First-principles data

Co2FeSi (Fm-3m), -2.4% uniaxial strain along [001]
functional: HSEsol
volume: 10.7 Å³/atom

YSc2InN4 (Pmmm)
functional: r²SCAN
calculated smallest direct gap: 1.124 eV

La2Pd2ZnHgGa4 (C222)
functional: r²SCAN
volume: 20.3 Å³/atom

CdI2-type SiS₂, +3% biaxial strain in the (0001) plane, other dimensions held
functional: HSE06+D3
calculated band gap: 2.25 eV

BaCa2PSb (P4mm)
functional: M06-SX
calculated band gap: 2.24 eV

Zr4NiGe (I422)
functional: r²SCAN
volume: 19.3 Å³/atom

Sm2O2S (P-3m1)
functional: HSE06+SOC
largest spin moment on one atom: 4.846 μB
largest orbital moment on one atom, in size: 2.203 μB

ZrRhCoAl (F4̄3m, cubic)
functional: PET-OMat-S (machine-learned potential)
remark: not the ground state
formation energy: -0.73 eV/atom

Bi₂VSbO₈ (I4̄, tetragonal)
functional: PET-OMat-S+D3(BJ) (machine-learned potential)
volume: 13.4 Å³/atom

In₃Ga₂AlP₆ (C222, orthorhombic)
functional: mBEEF
remark: doubtful: it includes the strain energy of another functional's geometry
formation energy: -0.41 eV/atom

HfAlC₂ (P4/mmm, tetragonal), +2.4% uniaxial strain along [001]
functional: HISS
density of states within about 0.2 eV of the Fermi level: 0.497 states/eV per atom
mean Fermi velocity: 4.887 10⁵ m/s
energy relative to the unstrained cell: 6.597 meV/atom
uniaxial stress, positive in tension: 7.052 GPa

Y2Pd4SnSi3 (Amm2)
functional: GGA-PBEsol
volume: 17.8 Å³/atom